First-principles data

With ωB97M-V/SMD//B3LYP-D4, we obtain for the aqueous cleavage of the Si-Si bond of SiH(OSiH3)2-SiH3 (a cluster model of silicon's native oxide) by water (helped by NH3) (3 additional explicit water molecules, 1 M etchant, associative pathway, not the lowest path found) (remark: this method missed its lab check) a ΔG‡ at 25 °C (maximum rise in G from the reactants or any prior minimum) of 51.6 kJ mol⁻¹. Calculations on the aqueous cleavage of the Si-N bond of the silicon oxynitride cluster model Si(OSiH3)(NH2)2-NHSiH3 by OH⁻ with N(CH3)4⁺ (1 M pre-complexed etchant, +3 explicit H2O, associative route) with ωB97M-V/C-PCM//B3LYP-D4 (remark: this method missed its lab check; probably overstates the barrier, as another protonated group would leave first; ωB97M-V's Si-N barriers are far below those from measured etch rates) yield a ΔG‡ at 25 °C (maximum rise in G from the reactants or any prior on- or off-path minimum) of 64.3 kJ mol⁻¹ and a log10 of the per-bond transition state theory rate in s⁻¹ at 25 °C with 1 M preformed etchant complex of 1.5. Calculations on the aqueous cleavage of the Si-O bond of Si-OH at a corner of the cage Si4O6, whose other corners bear H (a cluster model of SiO2) by OH⁻ (3 further explicit waters, etchant at 1 mol/L, associative path) with PBE0-D3(BJ)/SMD//B3LYP-D4 (remark: this method missed its lab check) yield a ΔG‡ at 25 °C (maximum rise in G from the reactants or any prior minimum) of 63.8 kJ mol⁻¹ and a log10 of the pseudo-first-order Eyring rate constant per bond in s⁻¹ at 25 °C and 1 mol/L etchant of 1.6. With r²SCAN-D4/SMD//B3LYP-D4, we obtain for the aqueous cleavage of the Si-O bond of Si(OSiH3)(OH)F-OSiH3 (a cluster model of SiO2) by HF with HCl (3 further explicit waters, etchant at 1 mol/L, its parts already together, associative path) (remark: this method missed its lab check) a ΔG‡ at 25 °C (maximum rise in G from the reactants or any prior minimum) of 48.4 kJ mol⁻¹ and a log10 of the per-bond transition state theory rate in s⁻¹ at 25 °C with 1 M preformed etchant complex of 4.3. Calculations on scission of the Sn-O linkage in Sn(CH3)2(OH)-OSn(OH)2CH3, a cluster model for a tin-oxo photoresist, by the HF2⁻ anion in water (extra explicit waters: 3, etchant: 1 M, path: new group binds to the metal first) with ωB97M-V/SMD//B3LYP-D4 (remark: this method missed its lab check; the metal has fewer neighbors than in many solids, so may react far more easily than its film; the metal may hold too few waters; ωB97M-V's barriers on metals are below measured ones; forms with a further bridge, which can be much lower, were left out) yield a ΔG‡ at 25 °C (maximum rise in G from the reactants or any prior minimum) of 43.3 kJ mol⁻¹ and a log10 of the pseudo-first-order Eyring rate constant per bond in s⁻¹ at 25 °C and 1 mol/L etchant of 5.2. With r²SCAN-D4/SMD//B3LYP-D4, we obtain for the aqueous cleavage of the Si-O bond of SiF3-OSiH3 (a cluster model of SiO2) by HF2⁻ (4 further explicit waters, etchant at 1 mol/L, an alternative to the lowest path found, associative path) (remark: this method missed its lab check) a ΔG‡ at 25 °C (maximum rise in G from the reactants or any prior minimum) of 31.0 kJ mol⁻¹. With LC-ωPBE-D3(BJ)/SMD//B3LYP-D4, we obtain for the Si–N scission reaction between F⁻ and a water-solvated silicon nitride cluster (SiF3-NHSi(OH)3) (3 additional explicit water molecules, 1 M etchant, associative pathway, not the lowest path found) (remark: this method missed its lab check; ωB97M-V's Si-N barriers are far below those from measured etch rates) a ΔG‡ at 25 °C (maximum rise in G from the reactants or any prior minimum) of 66.7 kJ mol⁻¹. Calculations on the aqueous reaction of water with Si(OH)3-NH2 (a model cluster for silicon nitride) that breaks the Si–N bond with the help of H2PO4⁻ (3 additional explicit water molecules, 1 M etchant, associative pathway, not the lowest path found) with ωB97M-V/C-PCM//B3LYP-D4 (remark: this method missed its lab check; ωB97M-V's Si-N barriers are far below those from measured etch rates) yield a ΔG‡ at 25 °C (maximum rise in G from the reactants or any prior minimum) of 40.4 kJ mol⁻¹. Calculations on the aqueous Si–Ge oxidation reaction between H2SO5 and the Si(GeH3)2(OH)–GeH3 molecular cluster model of SiGe (3 extra explicit H2O, preassociated etchant at 1 mol/L, multistep oxidation) with ωB97M-V/C-PCM//B3LYP-D4 (remark: this method missed its lab check; ωB97M-V's barriers for Ge and SiGe are far above those from measured etch rates) yield a ΔG‡ at 25 °C (maximum rise in G from the reactants or any prior minimum) of 84.9 kJ mol⁻¹ and a log10 of the per-bond transition state theory rate in s⁻¹ at 25 °C with 1 M preformed etchant complex of -2.1. Calculations on water-induced Si–O bond scission in aqueous Si(OH)2F-OSiH3 (a molecular model of SiO2) (no explicit water beyond the model, etchant concentration 1 mol·L⁻¹, associative mechanism) with DLPNO-CCSD(T)/CBS//B3LYP-D4 plus ωB97M-V/SMD solvation (remark: this method missed its lab check) yield a ΔG‡ at 25 °C (maximum rise in G from the reactants or any prior minimum) of 135.9 kJ mol⁻¹ and a log10 of the Eyring rate constant per bond (s⁻¹) in pure water at 25 °C of -11.0. Calculations on HF2⁻-induced rupture of the Si–O linkage of Si(OH)3-OH in aqueous medium (1 M etchant, 4 more waters treated explicitly, associative channel) with LC-ωPBE-D3(BJ)/SMD//B3LYP-D4 (remark: this method missed its lab check) yield a ΔG‡ at 25 °C (maximum rise in G from the reactants or any prior minimum) of 55.1 kJ mol⁻¹ and a log10 of the pseudo-first-order Eyring rate constant per bond in s⁻¹ at 25 °C and 1 mol/L etchant of 3.1. With LC-ωPBE-D3(BJ)/SMD//B3LYP-D4, we obtain for the aqueous cleavage of the B-F bond of [BF3-F]⁻ by water (helped by HF) (3 further explicit waters, etchant at 1 mol/L, an alternative to the lowest path found, dissociative path) (remark: this method missed its lab check; rough, as a constrained structure stands in for a saddle) a ΔG‡ at 25 °C (maximum rise in G from the reactants or any prior minimum) of 156.7 kJ mol⁻¹.